free-standing wurtzite (P6_3mc) ZnO(0001) slab with 6 cation layers, 2×2 cell, with 2 × (OH⁻ added on the positive face and H⁺ added on the negative face) per 36 Å² cell
functional: r2SCAN+rVV10
remark: not checked against measurements
layer-averaged cation Bader charge (cation layer 1, numbered from the positive face of the polarisation): 1.29 e
layer-averaged cation Bader charge (cation layer 2, numbered from the positive face of the polarisation): 1.27 e
layer-averaged cation Bader charge (cation layer 3, numbered from the positive face of the polarisation): 1.27 e
layer-averaged cation Bader charge (cation layer 4, numbered from the positive face of the polarisation): 1.27 e
layer-averaged cation Bader charge (cation layer 5, numbered from the positive face of the polarisation): 1.27 e
layer-averaged cation Bader charge (cation layer 6, numbered from the positive face of the polarisation): 1.26 e

Si(OSiH3)(OH)2–OH + H2O (aqueous Si–O cleavage, SiO2 cluster model), 3 further explicit waters, in pure water, associative path
functional: r2SCAN-D4/SMD//B3LYP-D4
remark: this method missed its lab check
Gibbs free energy of the reactant complex relative to the separated reactants at 25 °C: 5.0 kJ mol⁻¹
relative Gibbs energy of TS1 (Si-O formation, 25 °C, separated reactants taken as zero): 52.3 kJ mol⁻¹
relative free energy ΔG of the adduct IM1 at 25 °C (separated reactants taken as zero): 49.9 kJ mol⁻¹
Gibbs free energy of the second intermediate (adduct) relative to the separated reactants at 25 °C: 71.0 kJ mol⁻¹
Gibbs energy ΔG at 25 °C of the third intermediate (an adduct) referenced to infinitely separated reactants: 46.7 kJ mol⁻¹
Gibbs free energy of the fourth transition state (Si-O bond cleavage) relative to the separated reactants at 25 °C: 53.3 kJ mol⁻¹

alpha-Al2O3 (R-3c), As dopant on an Al site (As_Al), net spin 0 μB at charge -2 and 1 μB at charge -3
functional: HSE06 hybrid DFT
remark: one charge is never the lowest (negative U); from an extrapolated curve; such values missed their lab check
reorganisation energy λ for q = -3, starting at the q = -2 equilibrium geometry: 2.05 eV
Huang–Rhys factor on the q = -3 potential energy surface, starting from the q = -2 structure: 47

a-In-Ga-O (cation ratio In:Ga = 1:2), In atom (bonded to 6 O; 3.90 Å from the defect) at an O vacancy (charge +2; the missing O was bonded to 2 Ga; nearest metals Ga at 1.9 Å, Ga at 2.7 Å, Ga at 2.8 Å, In at 2.8 Å and Ga at 3.1 Å)
functional: r2SCAN meta-GGA
remark: such values missed their lab check, which had only other elements; a learned potential made the glass
C_Q(¹¹⁵In): 160 MHz
EFG asymmetry parameter η: 0.17